r2SCAN on HSE06 geometries gives a vacancy–Y defect pair (V_O–Y_Hf) in HfO2 (space group Pca21) (charge +2, spin 1/2, on the O site with 3 Hf at a mean 2.10 Å, about C1 symmetry, nucleus: O with 3 Hf at 2.03 to 2.18 Å, 4.95 Å from the atom with the most spin) (remark: the electron may be partly the host's own; in a test radical the isotropic part was over 25% off the all-electron value) a ¹⁷O isotropic hyperfine coupling constant of -5.39 MHz and an anisotropic ¹⁷O hyperfine coupling constant b (A∥ = a + 2b) of -5.28 MHz.

PBEsol on HSE06 geometries gives a Si–Hf defect pair (Si_Al–Hf_Al) in θ-Al2O3 (charge -1, spin 1/2, on the Al site with 4 O at a mean 1.77 Å and the Al site with 6 O at a mean 1.93 Å, about Cs symmetry, nucleus: O with 3 Al at 1.78 to 1.82 Å, 3.31 Å from the atom with the most spin) a ¹⁷O isotropic hyperfine coupling constant of -105 MHz, an anisotropic ¹⁷O hyperfine coupling constant b (A∥ = a + 2b) of -10.0 MHz, a ¹⁷O quadrupole coupling constant of 3.21 MHz and an atomic spin population (Voronoi partitioning) of 0.081 electrons.